gaseous NbCl2⁻ (triplet, anion of: niobium dichloride) was studied in ωB97M-V//ωB97X-D3(BJ) (remark: the singlet is spin-contaminated, so the true gap is probably about twice this; a ground state's spin is unsure), where its ΔE_elec(singlet − triplet) equals 0.37 eV.